First-principles data

DFT (r2SCAN) run on a-InGaZnO4 (cooling rate 3 K/ps), In atom (bonded to 6 O at 2.07 to 2.31 Å), defect-free, quenched sample 2 (remark: such values missed their lab check, which had only other elements; a learned potential made the glass) finished: C_Q (e²qQ/h) of ¹¹⁵In = -232 MHz, electric field gradient asymmetry parameter = 0.61